Calculated properties

cubic Ir (iridium) [No. 225], Ir-site Ar impurity at the edge dislocation (b = 1/2⟨110⟩), 1/2⟨110⟩(111) slip system, dislocation line along ⟨112⟩, one defect every 9.4 Å along the dislocation / PBEsol / dNN(Ar) at the dislocation core: 2.61 angstrom / q_Löwdin(Ar) at the dislocation core: 0.24 e / distance of the lowest-energy site from the dislocation core centre: 2.0 angstrom / excess Voronoi volume of the lowest-energy site, evaluated in the undecorated dislocation core: 6.9 %